Simulation summary

La,Nb-codoped polar orthorhombic ZrO2 (Pca2₁) with 6.25% La and 6.25% Nb on the cation sites, uniform switching with polar-spacer interchange, (001) film, ε_biax = -2%, one quasirandom Zr28La2Nb2O64 cell / HSE06 on r²SCAN+rVV10 geometries (remark: not checked against measurements) / transition-state energy for polarization switching, relative to the initial polar state: 26.2 meV per formula unit
Nb (niobium metal) (Im-3m), tensile loading in the [111] direction, uniaxial stress state / DFT-r2SCAN / ε_trans (⊥ load, ⊥ [1-10]) at ε_axial = +10%: -3.9 % / ε_trans (⊥ load, ⊥ [1-10]) at ε_axial = +12.5%: -4.5 % / ε_trans (⊥ load, ⊥ [1-10]) at ε_axial = +15%: -5.0 % / ε_trans (⊥ load, ⊥ [1-10]) at ε_axial = +17.5%: -5.5 % / ε_trans (⊥ load, ⊥ [1-10]) at ε_axial = +20%: -6.0 % / ε_trans (⊥ load, ⊥ [1-10]) at ε_axial = +22.5%: -6.4 %
ZnO (zinc(II) oxide), Cr_Zn, charge state +1, 3 unpaired electrons, free-carrier scattering neglected, defect concentration 1 × 10²⁰ cm⁻³, directionally averaged / r²SCAN + T-matrix and Boltzmann transport (remark: this method missed its lab check on dopants that give free carriers; the defect's scattering is probably a little low; leaves out scattering by the defect's spin or reorientation) / κ_L (300 K, defect IFC perturbation only): 34.2 W/m-K
zinc-blende ZnS (F-43m), Al on Zn's site next to Na on Zn's site, charge 0, Cs symmetry, local vibrational mode: the 5th highest of 5 found about its light atoms, mostly of atoms other than the defect's Al, in a phonon gap / DFT-r2SCAN (remark: the defect has a further local mode, which wasn't calculated) / mode KE fraction on one nearby Na: 0.03
cluster of 6 Bi atoms on adsorbate-free Si(100) in the p(2×2) buckled-dimer reconstruction, not reacted with the substrate / HSE06+D3(BJ)//r²SCAN+rVV10 (remark: the same calculation in r2SCAN+rVV10 missed its lab check) / energy change on going from the flat-lying to the heaped or upright form: 0.65 eV
gaseous SbH(tBu)2, name: bis(tert-butyl)hydridoantimony / PBE0-D3(BJ)//ωB97X-D3(BJ) (remark: not checked against measurements) / vertical IP: 7.86 eV / adiabatic ionisation energy: 7.39 eV
product complex of the gas-phase reaction Ti(N(CH3)2)4 + Si(NH2)4 → Ti(N(CH3)2)3(NH2) + Si(NH2)3(N(CH3)2), singlet; second reactant: a molecular model of an amino group; surface modeled: silicon nitride / ωB97M-V//ωB97X-D3(BJ) (remark: not checked against measurements) / H(298 K) − ΣH(free reactants, 298 K): -20.3 kJ/mol
α-cristobalite SiO2(101) surface with 4.9 single silanol groups per nm², band of the O-H stretch of weakly hydrogen-bonded OH bonded to Si (the higher in wavenumber of 2 such; 2 modes per cell) at the reacting site before the step O-H* + HfCp(NMe2)3 → O-Hf(NMe2)3* + CpH, simulation cell of 1.6 nm² / DFT-PBEsol (remark: not checked against measurements; rough, from few k-points) / total in-plane IR intensity per cell (both components added): 790 km/mol
Re diffusion along the (10-12)[1-210] symmetric tilt grain boundary in hcp Ru / DFT-r2SCAN (remark: this method missed its lab check) / segregation energy, E_seg, with respect to the most stable bulk site in Ru (negative for attraction): -0.05 eV
amorphous Ga-Zn oxide (Ga:Zn = 5:1), O atom (bonded to 3 Ga at 1.81 to 2.00 Å), defect-free, quenched sample 8 / DFT-r2SCAN (remark: such values missed their lab check; a learned potential made the glass) / ¹⁷O quadrupolar coupling constant C_Q: 5.05 MHz / EFG asymmetry parameter η: 0.42
rutile-type TiO2 with 1 Ga and 1 P substituted on the Ti sublattice per 16-formula-unit cell, lowest-energy config. found, stress = 0, SG P1, ideal rutile axes, a ≤ b / r²SCAN+rVV10 (remark: not checked against measurements; the rutile cell can't hold a distortion that may lower it; undoped rutile TiO2 comes out much too soft; includes local shifts around the defects) / average Ti polar off-centering along a: 0.011 Å / site-averaged Ti polar displacement δ_b: 0.014 Å / mean Ti polar displacement along the c axis: 0.020 Å
polar orthorhombic (Pca21) Hf0.75Zr0.25O2 with Sc on 12.5% of the cation sites and compensating vacancies on 3.12% of the O sites, stress-free, one quasi-random Hf21Zr7Sc4O62 cell, uniform polarization reversal with oxygen crossing the cation planes, through Pbcm / DFT-r2SCAN (remark: the same calculation in r2SCAN+rVV10 missed its lab check; real films switch at far lower fields) / intrinsic coercive field for forward switching, from the steepest slope of the energy path: 19.7 MV/cm / backward intrinsic coercive field (maximum-slope estimate from the switching path): 22.4 MV/cm
rs-ZnO with 16.7 cation% Mn, relaxed lattice parameters and positions (zero stress), one Zn40Mn8O48 SQS, no configurational averaging / DFT-PBEsol (remark: not checked against measurements) / unit-cell parameter a: 4.289 Å
Ge(SiH3)(OH)2–SiH3 + H2O (aqueous Ge–Si cleavage, SiGe cluster model), direct reaction in pure water with 6 more waters included explicitly, no intermediate adduct / LC-ωPBE-D3(BJ)/SMD//B3LYP-D4 (remark: this method missed its lab check) / Gibbs free energy of association of the separated reactants into the reactant complex at 25 °C: 12.7 kJ/mol / first-step Gibbs energy barrier relative to the infinitely separated reactants (Ge–O bond making, Ge–Si bond breaking and H transfer, 25 °C): 160.8 kJ/mol / Gibbs free energy change from the separated reactants to the bond-cleaved intermediate bearing a new group on the central atom at 25 °C: 150.7 kJ/mol / Gibbs energy ΔG of the post-reactive complex relative to the reactants at infinite separation (25 °C): -7.4 kJ/mol
4H-polytype SiC(0001) with every topmost Si atom bearing one OH, ordered monolayer of the aminosilane C10H17NSi (O-H* + R-SiMe2(NMe2) → O-SiMe2R* + HNMe2, R = phenyl), 2.44 molecules/nm², 1 per cell / rev-vdW-DF2 (remark: this kind of calculation missed its lab check; on the hexagonally stacked one of this polytype's two terraces; such changes were mostly too negative; the uncoated slab has two close forms, which differ in work function) / ΔWF upon coating (vacuum-level offset, band bending not included): -0.19 eV
amorphous mixed oxide of indium, gallium and zinc in the atomic proportions 3:1:1, O atom (bonded to 3 In and 1 Zn; 3.78 Å from the defect) at interstitial H (charge -1; as H on metal; nearest metals Zn at 1.6 Å, In at 1.9 Å, In at 2.3 Å, Zn at 3.0 Å and Zn at 3.5 Å) / HSE06 on r²SCAN geometries (remark: such values missed their lab check; a learned potential made the glass; usually not the lowest form at this charge) / ¹⁷O quadrupolar coupling constant C_Q: -1.70 MHz
amorphous HfO2 with 6.7 OH per nm², band of the bend of OH bonded to two Hf (the 2nd highest in wavenumber of 7 such; one mode per cell) at the reacting site after the step O-HfCl3* + H2O → O-HfCl2(OH)* + HCl (earlier: HfCl4 binds at O-H and loses Cl as HCl), 1.2 nm² cell / DFT-PBEsol (remark: not checked against measurements; one small patch, and a learned potential made the glass; the product may have lower forms; rough, from few k-points) / total in-plane IR intensity per cell (both components added): 130 km/mol
wurtzite GaN (P63mc), Hg on Ga's site, charge +1, spin 1, about Cs symmetry, nucleus: Ga with 4 N at 1.93 to 1.95 Å, 3.91 Å from the atom with the most spin, mean of 2 alike / r²SCAN on HSE06 geometries (remark: the isotropic part lacks core polarization; in a test radical the isotropic part was over 25% off the all-electron value) / isotropic hf interaction constant a of ⁶⁹Ga: -19.2 MHz / b(⁶⁹Ga) (axial hf term, A∥ = a + 2b): 1.13 MHz
(0001)-oriented α-Al2O3 with a hydroxylated surface (15.3 bridging OH sites/nm²), band of the bend of OH bonded to two Al (the highest in wavenumber of 3 such; one mode per cell) at the reacting site before the step O-H* + SiPh(OMe)3 → O-SiPh(OMe)2* + MeOH, simulation cell of 1.4 nm² / DFT-PBEsol (remark: not checked against measurements) / infrared band strength per cell for out-of-plane polarisation: 2.3 km/mol
SiGe cluster model Ge(SiH3)2(OH)-H undergoing Ge-H oxidation by aqueous HO2⁻, 3 additional explicit water molecules, 1 M etchant, single-step oxidation / ωB97M-V/SMD//B3LYP-D4 (remark: this method missed its lab check) / electronic energy ΔE of the prereaction complex referenced to the free reactants: -30.2 kJ/mol / product complex (PC) electronic energy relative to infinitely separated reactants: -420.1 kJ/mol
perovskite SrZrO3 with 1 La_Sr and 1 Na_Sr substitutions in 8 formula units, lowest-energy configuration found, zero stress, space group Pm, pseudocubic axes a ≤ b ≤ c, single-domain response at 0 K and constant strain / r²SCAN+rVV10 with PBEsol's Born charges and ε∞ (remark: not checked against measurements; the cell is polar, so this may be a frozen ferroelectric's response; its force constants are noisier than usual) / electric-field-induced polarisation at 1 MV/cm along the softer of the ±a directions: 2.95 μC cm⁻² / a-axis stored energy density U at 1 MV/cm for the softer polarity: 1.45 J/cm³
gaseous POF, name: fluorooxophosphorus / binary-encounter-Bethe (BEB) theory on G0W0 levels//ωB97X-D3(BJ) (remark: this method missed its lab check) / peak total electron-impact ionisation cross-section: 5.36 Å²
bixbyite In2O3 (Ia-3), Se on O's site, net spin 1 μB at charge +3 and 0 μB at charge +2, in a metastable form at charge +3 / DD-r²SCAN (remark: it has rearranged away from the named sites; one charge is never the lowest (negative U); such values missed their lab check) / vertical PL energy, conduction band electron captured by the defect at q = +3: 2.13 eV
perovskite-type LaLuO3, epitaxial (111) film, +2% in-plane biaxial strain, P21/c symmetry / DFT (LDA) (remark: not checked against measurements) / energy of the strained cell relative to the stress-free cell: 32.7 meV per formula unit / mean biaxial stress (negative if compressive): 4.0 GPa
Hf(NMe2)4 adsorbed on bare β-Si3N4(10-10), coverage 0.76 per nm², intact / RPBE-D3//r²SCAN+rVV10 (remark: not checked against measurements; at best metastable, as a reacted form is lower in r2SCAN+rVV10; a bond of the surface opens) / adsorbate binding energy E_b (more negative = stronger binding): -4.47 eV
an extra Mg atom in hydrogenated amorphous carbon (a-C:H) with 36% H, mean over cells' lowest sites / r²SCAN+rVV10 on r²SCAN geometries (remark: not checked against measurements; the glass is a bond-switching model; charge or spin leaves the guest in some cells; inside a band) / trap level E_t − E_v (2+/+): -0.44 eV
amorphous In-Ga-Zn oxide (In:Ga:Zn = 2:3:1), O atom (neighbours Ga at 1.93 Å (which has 4 O), In at 2.22 Å (6 O), Zn at 2.22 Å (4 O), In at 2.34 Å (6 O); 3.91 Å from the defect) at an O vacancy (charge +2; the missing O was bonded to 1 In and 2 Ga; nearest metals In at 1.9 Å, Ga at 2.5 Å, Ga at 2.6 Å, Ga at 3.0 Å and Ga at 3.3 Å) / HSE06 ΔSCF on r²SCAN geometries (remark: not checked against measurements; a learned potential made the glass; without the cell's charged background, about 0.2 eV higher per unit of positive charge) / ΔBE(O 1s) relative to the O mean in the defect-free film: 0.17 eV
amorphous indium-gallium oxide (1:5 In:Ga), Ga atom (bonded to 4 O at 1.83 to 1.91 Å) (the lower in coupling of 2 such), pristine, quenched model 5 / HSE06 on r²SCAN geometries (remark: such values missed their lab check; a learned potential made the glass) / ⁷¹Ga quadrupolar coupling constant C_Q: -17.0 MHz
an interstitial O2 molecule in amorphous In-Ga-Zn oxide (In:Ga:Zn = 5:1:3), mean over sites beside voids / HSE06 (relaxed in HSE06) (remark: a learned potential made the glass; not checked against measurements, and a related check on crystals missed) / trap depth E_c − E_t (0/2-): 0.40 eV / trap depth E_c − E_t (0/-): 0.61 eV
Cu (copper) (Fm-3m), cobalt impurity atom on the (111) facet, stepped (557) surface, no reconstruction, close-packed A steps separated by 12.4 Å terraces, one step-edge Cu replaced by Co every 7.6 Å along the edge / RPBE on rescaled PBEsol geometries / Co site moment, m(Co): 1.8 μB
tetragonal germanium oxide, Ag_Ge, charge 0, spin 1/2, about D2h symmetry, nucleus: O with 2 Ge at 1.86 to 1.90 Å and 1 Ag at 1.97 Å, 1.97 Å from the atom with the most spin, mean of 4 alike / r²SCAN on HSE06 geometries / C_Q(¹⁷O): 10.0 MHz / integrated spin magnetization in the atom's Voronoi volume: 0.037 electrons
N replacing O near the interface of a SiO2 overlayer on Si3N4, 0.3 Å into the amorphous SiO2 from interface 2, at a site bonded to 2 Si, Fermi level at the VBM of amorphous Si3N4, against N2 molecules and O2 molecules / HISS (remark: one site in one model; not checked against measurements) / formation energy, charge state +1: 6.33 eV / formation energy, charge state 0: 5.48 eV / formation energy, charge state -1: 6.48 eV